{"compound": "lone C ad-atom on Rh(110)", "method": "DFT-PBEsol", "shortest distance to an Rh atom at the transition state of the lowest-barrier hop [Å]": 1.92, "transition-state height above the clean surface's topmost atom, for the lowest-barrier hop [Å]": 0.57, "Bader charge at the saddle point of the lowest-barrier hop [e]": -0.49, "magnitude of the adatom's Hirshfeld spin moment at the transition state of the lowest-barrier hop [μ_B]": 0.00}